r2SCAN+U run on Sr3Cu4Tc2O9 (space group #67) finished: average volume per atom = 15.0 Å³/atom